transition-state theory on optB88-vdW//r²SCAN+rVV10 (no better than guessing on published processes) gives the initial uptake of MoO2Cl2 after the inhibitor (dimethylamino)trimethylsilane (100 Pa; a full layer wherever it stays) on bare ruthenium(0001) versus amorphous HfO2, OH coverage 6.7 nm⁻² (precursor at 10 Pa) (remark: r2SCAN+rVV10 missed its lab check on sticking probabilities; first steps on ideal surfaces, not a film's selectivity; one patch of a glass that a learned potential made; this approach missed its lab check on selectivity; uptake on Ru(0001) is rough) a log10(R_Ru(0001)/R_HfO2) for uptake at 250 °C of 2.2.